compound	symmetry	system	functional	remark	electron band mass [mₑ]
monoclinic ZrHf<sub>2</sub>SiO<sub>8</sub>	Cm	at 7.5 GPa	DFT-PBE	doubtful	2.82
ZrI4	P-43m	+2% biaxial strain in the (001) plane, other dimensions held	DFT (LDA)	doubtful	1.67
monoclinic ordered LiTa<sub>0.5</sub>Nb<sub>0.5</sub>O<sub>3</sub>	C2	-	DFT-r2SCAN	doubtful	4.03
trigonal LuLaO<sub>3</sub>	P3m1	-	DFT-PBEsol	-	1.07
hexagonal Ca<sub>2</sub>H<sub>3</sub>PO<sub>6</sub>	P-62m	+3.6% uniaxial strain along [0001], other dimensions held	DFT-PBEsol	-	0.51
MgCdZn3S5	R3m	-	PW91	-	0.17
orthorhombic TaPb<sub>2</sub>ScO<sub>6</sub>	Pmm2	-2% biaxial strain in the (001) plane	DFT-PBEsol	-	0.32
rhombohedral AgAuO<sub>8</sub>Br<sub>2</sub>	R3m	at 3 GPa	PBE+D3(BJ)	-	0.43
monoclinic ordered Hf<sub>0.25</sub>Ti<sub>0.75</sub>O<sub>2</sub>	C2/m	-1.5% uniaxial strain along [010]	DFT-PBE	doubtful	0.85
Al2Se3	R3	+2.25% biaxial strain in the (0001) plane	DFT-r2SCAN	-	0.20
Mg2SnS4	Pnma	-	DFT-PBE	-	0.29
monoclinic ordered Sc<sub>0.5</sub>In<sub>0.25</sub>Al<sub>0.25</sub>N	C2/m	+2.4% uniaxial strain along [100], other dimensions held	DFT-PBE	doubtful	0.66
tetragonal ordered GaP<sub>0.6</sub>As<sub>0.4</sub>	I-4m2	-	DFT-PBEsol	-	0.09
monoclinic Al<sub>12</sub>As<sub>9</sub>SbP<sub>2</sub>	Pm	-	DFT-PBEsol	doubtful	0.32
Pt4SeS7	-	sheet, +0.5% biaxial strain in its plane	DFT-r2SCAN	-	0.79
ilmenite-type MnNiO3	R-3	-2.4% biaxial strain in the (11-20) plane, other dimensions held	PBE+U	doubtful	2.76
trigonal Zn<sub>2</sub>CdMg<sub>3</sub>Te<sub>6</sub>	P3m1	-	DFT-PBEsol	-	0.11
monoclinic ordered Ga<sub>0.5</sub>Al<sub>0.5</sub>P<sub>0.75</sub>As<sub>0.25</sub>	Cm	-	DFT-PBE	-	0.14
trigonal ordered GaTe<sub>0.25</sub>Se<sub>0.25</sub>S<sub>0.5</sub>	P3m1	-	PBE+D3	-	0.13
MoSSe	-	2D sheet, +1.5% uniaxial strain in its plane, at right angles to a shortest lattice vector, other dimensions held	GFN1-xTB (tight binding)	-	0.56
brizziite (NaSbO<sub>3</sub>)	-	-1% biaxial strain in the (0001) plane	DFT-PBEsol	-	0.39
Bi<sub>2</sub>Te<sub>2</sub>Se	-	2D sheet	DFT (LDA)	-	0.08
orthorhombic HfPbBi<sub>2</sub>O<sub>6</sub>	Pmm2	-	DFT-PBE	-	0.67
CdF<sub>2</sub>	-	2D sheet, +2% biaxial strain in its plane	DFT-r2SCAN	-	0.54
GaS	-	2D sheet	DFT-PBE	-	0.22
tetragonal TiMgO<sub>3</sub>	P4mm	at 10 GPa	PBE+U	-	0.46
tetragonal Al<sub>2</sub>YLaO<sub>6</sub>	I-42m	-	DFT-PBE	-	0.64
rhombohedral ordered Si<sub>0.5</sub>Ge<sub>0.5</sub>	R-3m	+0.75% biaxial strain in the (0001) plane	LAK	-	0.29
Sr2TiHfO6	Amm2	-	LDA+U	doubtful	1.50
tetragonal ordered ScTa<sub>0.5</sub>Nb<sub>0.5</sub>O<sub>4</sub>	I-4	-	DFT-PBEsol	-	2.43
Mg3GeO4	Cm	-	rev-vdW-DF2	-	0.46
trigonal Sn<sub>2</sub>HfBa<sub>3</sub>O<sub>9</sub>	P-3m1	-	DFT-PBEsol	-	0.29